ZnPtCrO3 [P3m1] by r2SCAN+U → mass density 8.74 g/cc, E_compound − E_competing phases 96 meV per atom, density of states at the Fermi energy 0.07 per eV per atom
RbBeSb [P63/mmc] by r2SCAN meta-GGA → magnetic moment 0.00 μB per atom
Cu2Ge2O5 [C2] by the learned potential PET-MAD, at its own relaxed structure and not DFT's → equilibrium volume predicted by a machine-learned interatomic potential 10.48 Å3/atom, formation energy from a machine learning potential at its own optimized geometries -1.254 eV atom⁻¹, energy relative to competing phases from a machine-learning potential at its own optimized geometries 123 meV per atom
Mn2ZnGaGe2 [P4mm] by r2SCAN meta-GGA → mean atomic volume 16.0 Å3/atom